Calculated properties

1. gas-phase reaction PBr → P + Br: PBE0-D3(BJ) bond dissociation enthalpy at 298 K 282.7 kJ/mol, reaction entropy at 298 K and 1 bar 90 J/(mol K)
2. Hf0.5Zr0.5O2:(Y,Ta) in the polar Pca2₁ phase, on 12.5% and 12.5% of cation sites respectively, stress-free, one quasi-random Hf12Zr12Y4Ta4O64 cell, uniform polarization reversal through the tetragonal structure: r2SCAN+rVV10 (remark: this method missed its lab check; real films switch at far lower fields) intrinsic coercive field from the path's steepest slope (forward) 10.4 MV/cm, intrinsic coercive field from the path's steepest slope (backward) 11.5 MV/cm